DFT results

| Formula | Symmetry | System | Functional | Result |
|---|---|---|---|---|
| CuIn2Pd9 | #123 | neutral In_Pd defect (site 1 of 4), 24-atom cell | HISS | N(E) within ~0.4 eV of EF 0.371 states/eV per atom |
| CoMg6Sn2 | #189 | Al_Mg defect (13-fold site), 1 in 18 | r2SCAN+rVV10 | N(E) within ~0.4 eV of EF 0.399 states/eV per atom |
| Sc2FeS4 | I41/amd | neutral Li interstitial, 28-atom cell | optB88-vdW | N(E) within ~0.4 eV of EF 0.350 states/eV per atom; spin polarisation of the electronic states near the Fermi level -92.97 %; total spin moment per cell 15 μ_B; maximum local spin moment 3.149 μ_B |
| bcc Au | - | Sn_Au defect, 1 in 54 | HSE06 hybrid DFT | N(E) within ~0.4 eV of EF 0.268 states/eV per atom |
| Y2CoPdC | P4/mmm | - | DFT (PBEsol) | N(E) within ~0.4 eV of EF 0.489 states/eV per atom |
| Ta2Nb3 | Fmmm | - | r2SCAN meta-GGA | N(E) within ~0.4 eV of EF 1.355 states/eV per atom |
| BTa | #63 | Ti_Ta defect, 1 in 14 | r2SCAN meta-GGA | N(E) within ~0.4 eV of EF 0.185 states/eV per atom |
| GePdSe4 | #2 | - | HSE06+D3(BJ) | N(E) within ~0.4 eV of EF 0.157 states/eV per atom |